We ran r²SCAN+rVV10 on TiTe₂ (0001) (P3̄m1) on top of ZrCl₂ (0001) (R3m) and found that its shortest distance across the interface is 3.58 angstrom and its interface dipole is 0.971 eV.

When C (111) (Fd3̄m) covered by TiN (100) (Fm3̄m) is calculated with r²SCAN+rVV10 with HSE06 band edges (remark: this method failed a lab check: a barrier's change between two metals on one substrate), the n-SBH is 4.04 eV and the p-SBH is 1.27 eV.

When Ti3WO [Pm-3m] is calculated with DFT (r2SCAN), the calculated density is 8.20 g cm⁻³, the signed distance to the hull of all other phases (positive above) is 167 meV/atom, the E_coh per atom is 6.04 eV atom⁻¹ and the total DOS at the Fermi energy is 1.04 per eV per atom.

When Pt (100) (Fm3̄m) on top of Ni₃C (101̄4) (R3̄c), coincidence cell 4 is calculated with r²SCAN+rVV10, the interface separation energy is 4.28 J/m2, the shortest distance across the interface is 2.33 angstrom and the Φ(Pt) − Φ(Ni₃C) is 1.47 eV.

We ran r²SCAN+rVV10 on R-3m HgIn(10-14) on Pmc21 AlGaN2(010) [wurtzite (10-10)] (remark: this method failed a lab check: work of separation) and found that its interface separation energy is 1.34 J/m2.

We ran r²SCAN+rVV10 on R-3c GaF3(10-14) on Fd-3m Ge(110) and found that its interface separation energy is 1.02 J/m2, its shortest distance across the interface is 1.95 angstrom and its interface dipole is 2.63 eV.

When a film of MgS (100) (Fm3̄m) on CsPbBr₃ (010) (Pnma) is calculated with r²SCAN+rVV10 with HSE06 band edges, the valence-band offset (MgS minus CsPbBr₃) is -0.0519 eV and the conduction-band offset (MgS minus CsPbBr₃) is 2.12 eV.

When a film of NaMgF₃ (001) (Pnma) on SiO₂ (101̄0) (P3₂21) is calculated with r²SCAN+rVV10 with HSE06 band edges, the valence-band offset (NaMgF₃ minus SiO₂) is -1.26 eV and the conduction-band offset (NaMgF₃ minus SiO₂) is 0.481 eV.

We ran r²SCAN+rVV10 on Fm-3m BaS(100) on Fm-3m KCl(100), fit 2 and found that its interface separation energy is 0.232 J/m2, its shortest distance across the interface is 3.56 angstrom and its interface dipole is -0.0798 eV.

When CdO (100) (Fm3̄m) on top of WSe₂ (0001) (P6₃/mmc) is calculated with r²SCAN+rVV10, the interface separation energy is 0.531 J/m2, the shortest distance across the interface is 3.02 angstrom and the interface dipole is 0.0631 eV.

We ran r²SCAN+rVV10 with HSE06 band edges on a film of ZrS₂ (0001) (P3̄m1) on GaPO₄ (0001) (P3₁21) and found that its valence-band offset (ZrS₂ minus GaPO₄) is 1.19 eV and its conduction-band offset (ZrS₂ minus GaPO₄) is -3.85 eV.

When SrTiO₃ (100) (Pm3̄m) on top of CuAlTe₂ (001) (I4̄2d) is calculated with r²SCAN+rVV10, the interface separation energy is 0.304 J/m2, the shortest distance across the interface is 2.88 angstrom and the interface dipole is -1.26 eV.